We ran r2SCAN+rVV10 on a top La atom (originally bonded to 8 Cl) carrying 1 SMe2 on LaCl3(10-10) (1.96 nm² cell) and found that its atomic charge of La from Bader analysis is 2.12 e, its overall QTAIM (Bader) charge of the ligands is 0.09 e, its outward shift of the La atom is 0.18 Å, its bond length from the La atom to its nearest bonded surface atom is 2.92 Å and its Nb(La–surface), remaining is 8.